DFT results

When interstitial H (charge +1; at the interface; nearest its centre are H at 0.0 Å, O at 1.0 Å and In at 2.6 Å) in a stack of HfO$_2$ on the In-terminated InP(001) surface is calculated with PBEsol on HSE06 geometries (remark: atoms' shifts narrowly missed their lab check; one small model of the interface), the initial-state contribution to the defect-induced Hf 4f binding-energy shift of an atom 3.8 Å from the defect's center is 0.16 eV and the initial-state contribution to the defect-induced O 1s binding-energy shift of an atom 3.8 Å from the defect's center is 0.19 eV.